Computed values

We ran DFT (r2SCAN) on BiZrNbO$_{6}$ (space group P-31c) and found that its theoretical least direct gap with spin-orbit coupling is 2.21 eV. When Hf$_{5}$Co$_{2}$Pt (space group I4/mcm) is calculated with DFT (r2SCAN), the mean Bader charge (Hf) is 1.29 e, the mean Bader charge (Co) is -1.82 e and the mean Bader charge (Pt) is -2.82 e. We ran hybrid DFT (HSE06) on C$_{16}$H$_{28}$N$_{6}$O$_{16}$U$_{2}$ (space group P-1) and found that its theoretical least direct gap is 3.53 eV, its theoretical band gap with spin-orbit coupling is 3.32 eV and its theoretical least direct gap with spin-orbit coupling is 3.32 eV. We ran DFT (r2SCAN) on ScCu$_{2}$ (space group I4/mmm) and found that its interband ε2 (0.5 eV) is 13, its interband ε2 (0.75 eV) is 11, its interband ε2 (1 eV) is 16, its interband ε2 (1.25 eV) is 19, its interband ε2 (1.5 eV) is 14 and its interband ε2 (2 eV) is 15. When Ag$_{3}$Ga$_{3}$Al$_{2}$ (space group C2/m) is calculated with DFT (r2SCAN), the interband ε2 (3 eV) is 12 and the interband ε2 (5 eV) is 2.8. We ran DFT (r2SCAN) on Sr$_{2}$NiIrIn$_{4}$ (space group Amm2) and found that its theoretical band gap is 0.00 eV. We ran DFT (r2SCAN) on CoRh$_{4}$Al$_{5}$ (space group P4/mmm) and found that its unscreened plasma energy of free electrons is 4.29 eV, its least unscreened plasma energy over polarisations is 3.71 eV, its lowest plasmon is 20.05 eV, its sunlight absorbed by an opaque piece is 47 %, its daylight through a 10 nm film is 32 % and its width of hyperbolic range is 0.00 eV. When CaSn$_{2}$Se$_{3}$ (space group P-3m1) is calculated with r2SCAN+rVV10, the energy of formation is -1.03 eV/atom. When FrTe$_{3}$Se (space group P-1) is calculated with r2SCAN+rVV10, the volume is 40.3 Å³/atom. We ran r2SCAN+rVV10 on Sr$_{3}$BrCl$_{5}$ (space group C2/m) and found that its energy of formation is -2.77 eV/atom. We ran r2SCAN + spin-orbit coupling on ordered CdSnSb$_{1.5}$P$_{0.5}$ (space group C2) and found that its r2SCAN gap with the coupling is 0.00 eV. When TiMoS$_{3}$ (space group P2$_{1}$/m) is calculated with DFT (r2SCAN), the field gradient Vzz (Ti) is -2.88 ×10²¹ V/m², the field gradient's asymmetry (Ti) is 0.67, the quadrupole coupling size (Ti) is 17.2 MHz, the highest NQR line (Ti) is 3.51 MHz, the field gradient Vzz (Mo) is -8.83 ×10²¹ V/m² and the field gradient's asymmetry (Mo) is 0.13. When Tl2PbAt4 (space group Cmmm) is calculated with r2SCAN+rVV10, the mean Bader charge (Tl) is 0.50 e, the mean Bader charge (Pb) is 0.90 e and the mean Bader charge (At) is -0.48 e. We ran hybrid DFT (HSE06) on La2FeInO6 (space group P21/c) and found that its theoretical least direct gap is 3.51 eV. We ran DFT (r2SCAN) on SrGaN (space group P4/nmm) and found that its field gradient Vzz (Sr) is 5.42 ×10²¹ V/m², its field gradient's asymmetry (Sr) is 0.00, its quadrupole coupling size (Sr) is 40.0 MHz, its highest NQR line (Sr) is 6.66 MHz, its field gradient Vzz (Ga) is -20.9 ×10²¹ V/m² and its field gradient's asymmetry (Ga) is 0.00. When K2Zn2MnTe4 (space group C2/m) is calculated with r2SCAN+rVV10, the nearest neighbours (Zn–Te) is 2.59 Å, the nearest neighbours (Mn–Te) is 2.89 Å and the nearest neighbours (K–Te) is 3.57 Å. We ran r2SCAN + spin-orbit coupling on Y3SeBr7 (space group P3m1) and found that its r2SCAN gap with the coupling is 3.32 eV. When CaBi$_{2}$SnO$_{6}$ (space group R3) is calculated with hybrid DFT (HSE06), the theoretical least direct gap is 4.32 eV, the theoretical band gap with spin-orbit coupling is 3.70 eV and the theoretical least direct gap with spin-orbit coupling is 3.76 eV. When L12 YAl3 (space group Pm-3m) is calculated with DFT (r2SCAN), the absorption of a small sphere in water (400 to 700 nm) is 8.6 μm²/μm³ and the absorption of a small sphere in water (700 to 1350 nm) is 5.2 μm²/μm³. We ran DFT (r2SCAN) on Ba$_{2}$IrPdAl$_{4}$ (space group Amm2) and found that its states at the Fermi level per eV per atom of its element (Ba 5d) is 0.63, its states at the Fermi level per eV per atom of its element (Ir 5d) is 0.50, its states at the Fermi level per eV per atom of its element (Pd 4d) is 0.17 and its states at the Fermi level per eV per atom of its element (Al 3p) is 0.52. When Zr5Si2Sb2 (space group Cmce) is calculated with DFT (r2SCAN), the nearest neighbours (Si–Si) is 2.54 Å, the nearest neighbours (Zr–Si) is 2.78 Å and the nearest neighbours (Zr–Sb) is 2.94 Å. When manganosite (MnO) is calculated with GW (G₀W₀@r2SCAN), the theoretical band gap is 2.76 eV. In experiments on MnO (Fm-3m), the band gap is 3.6 eV (298 K). When Ir$_{2}$CuInB (space group P4/mmm) is calculated with DFT (r2SCAN), the resistivity times mean free path along worst axis is 26.4 ×10⁻¹⁶ Ω m². When RbLaSiS4 (space group Pnma) is calculated with hybrid DFT (HSE06), the theoretical least direct gap is 3.74 eV and the theoretical band gap with spin-orbit coupling is 3.68 eV.